DFT results

r2SCAN meta-GGA run on ZrW2N4 [Pbcn, No. 60] finished: ΔEf = -1.13 eV per atom